Simulation summary

Mo(C₆H₆)(CO)₃* → Mo(C₆H₆)(CO)₂* + CO* on Mo(110) precovered with 11.4 O atoms/nm², 1.75 nm² cell | rev-vdW-DF2 (remark: the layer has a lower arrangement that the search missed; the layer rearranges into a higher form than its reference, and a lower one may exist) | breaking Mo-C bond distance at the TS: 2.47 angstrom | absolute value of the transition-state imaginary frequency, frozen slab: 34 cm⁻¹ | q_Bader(ads) at the TS: -1.59 e | zero-point energy correction to the forward activation energy: -0.02 eV